PBEsol gives neutral V_Ge (next to 2 Ge, 1 Si and 1 Sn) in ordered Sn₀.₃Ge₀.₄Si₀.₃ (P1) (30 atoms/cell) (remark: doubtful: a label or description may not fit the structure that was computed) a theoretical E_LUMO − E_HOMO of 0.000 eV.

r²SCAN predicts that neutral Sᵢ in ordered Zr₀.₅Ti₀.₅S₂ (P3̄m1) (24 atoms/cell) has a theoretical E_LUMO − E_HOMO of 0.000 eV.

r²SCAN gives neutral V_Sb (next to 2 Al and 2 Ga) in ordered Ga₀.₇₅Al₀.₂₅P₀.₅Sb₀.₅ (Cm) (32 atoms/cell) a theoretical E_LUMO − E_HOMO of 0.000 eV.

PBEsol gives neutral V_O (4-fold site) in pyrochlore Ir₂Pb₂O₇ (44 atoms/cell) a theoretical E_LUMO − E_HOMO of 0.000 eV.

PBEsol gives C_N (next to 3 Al and 1 Ga) in ordered Ga₁.₅Al₀.₅NP (P3m1) (1 in every 8 substituted) a theoretical E_LUMO − E_HOMO of 0.000 eV.

LDA gives Sb substituting for S in W2STe3 (P3m1) (1 in 4) a theoretical E_LUMO − E_HOMO of 0.000 eV.

WC predicts that NbP (niobium monophosphide) (Fdd2) ((110) biaxial strain, ε∥ = +0.75%) has a theoretical E_LUMO − E_HOMO of 0.000 eV.

revPBE predicts that N_O (site 8 of 8) in VS₂O₈ (R3) (1 in every 24 substituted) has a theoretical E_LUMO − E_HOMO of 0.166 eV.

r²SCAN predicts that ordered Sn₀.₂₅Ge₀.₇₅ (P1) has a theoretical E_LUMO − E_HOMO of 0.000 eV.

PBE predicts that Bi_Se (site 2 of 2) in Cd₅HgSe₂Te₄ (P3m1) (1 in every 6 substituted) (remark: doubtful: the moment doesn't fit the electron count, so bands are partly filled on this k-mesh) has a theoretical E_LUMO − E_HOMO of 0.000 eV.

WC predicts that neutral V_Ga in In₅GaAs₅Sb (P3m1) (48 atoms/cell) has a theoretical E_LUMO − E_HOMO of 0.000 eV.

LDA gives neutral V_Sn in MoSn₂ intermetallic (P6₂22) (27 atoms/cell) a theoretical E_LUMO − E_HOMO of 0.000 eV.

PBE0 gives Hg substituting for In in Sc3InN4 (I4/mmm) (1 in 4) (remark: doubtful: a missing or small moment may come from starting with too little spin, or none) a theoretical E_LUMO − E_HOMO of 0.000 eV, a net spin magnetic moment per cell of 0.001 μ_B and a maximum spin magnetic moment on a single atom of 0.000 μ_B.

LDA predicts that CdHg₂Te₃ (cadmium mercury telluride) (P3m1) has a theoretical E_LUMO − E_HOMO of 0.000 eV.

PBEsol predicts that neutral Ti_Sb in half-Heusler titanium cobalt antimonide (24 atoms/cell) has a theoretical E_LUMO − E_HOMO of 0.000 eV.

PBEsol gives Zn substituting for In (site 1 of 5) in In5PAs4 (Cm) (20% Zn) a theoretical E_LUMO − E_HOMO of 0.000 eV.

LDA predicts that Te_As (next to 2 Al and 2 In) in In₂AlAs₂Sb (Imm2) (25% Te-doped) has a theoretical E_LUMO − E_HOMO of 0.000 eV.

PBEsol gives Co_Pd in PdTe₂ (palladium ditelluride) (Pa3̄) (1 in every 8 substituted) (remark: doubtful) a theoretical E_LUMO − E_HOMO of 0.000 eV.

HSE06 gives F_O in CsCuO (cesium copper oxide) (Cmcm) (12.5% F-doped) a theoretical E_LUMO − E_HOMO of 1.205 eV, a net spin magnetic moment per cell of 1 μ_B and a maximum spin magnetic moment on a single atom of 0.215 μ_B.

PBE0 gives Nb_Ti in NaLaTi₂O₆ (sodium lanthanum titanate) (I4̄2m) (25% Nb-doped) (remark: doubtful: the moment doesn't fit the electron count, so bands are partly filled on this k-mesh) a theoretical E_LUMO − E_HOMO of 0.000 eV, a net spin magnetic moment per cell of 0.501 μ_B and a maximum spin magnetic moment on a single atom of 0.194 μ_B.

HSE06+D3(BJ) predicts that C_N (site 3 of 6) in InGa₃Al₂N₆ (indium gallium aluminum nitride) (P3m1) (1 in every 18 substituted) has a theoretical E_LUMO − E_HOMO of 0.000 eV.

GFN1-xTB (tight binding) predicts that a neutral Si-on-Ge antisite (site 2 of 2) in Ge3Si (C2/m) (under +0.8% of biaxial strain in the (100) plane ({111} on the underlying cubic axes), 32-atom cell) has a theoretical E_LUMO − E_HOMO of 0.057 eV.

AM05 gives In_Ge (site 6 of 6) in ordered GeSe₀.₅Te₀.₅ (P3m1) (1 in every 18 substituted) a theoretical E_LUMO − E_HOMO of 0.000 eV.

PBE predicts that neutral V_P in ordered InP₀.₂₅As₀.₇₅ (R3m) (32 atoms/cell) has a theoretical E_LUMO − E_HOMO of 0.000 eV.